## Nb2 O9 Sr3 Ti1 in P-3m1, neutral v_{Sr} center (site 1 of 2), 30-atom host supercell
DFT (PBE) results
electronic density of states near the Fermi level (within about 0.4 eV): 0.181 states/eV per atom